| Crystal | Case | Functional | Remark | A_iso(¹⁷⁷Hf) [MHz] | ¹⁷⁷Hf anisotropic hyperfine parameter b (A∥ = a + 2b) [MHz] |
|---|---|---|---|---|---|
| baddeleyite-type hafnium oxide | pair made of Al on the Hf site and Ta on the Hf site, charge -1, spin 1/2, about C1 symmetry, nucleus: Hf with 7 O at 2.04 to 2.27 Å, 3.45 Å from the atom with the most spin | PBEsol on HSE06 geometries | hardly checked against measurements for such a metal; the isotropic part lacks core polarization | 10.6 | 0.49 |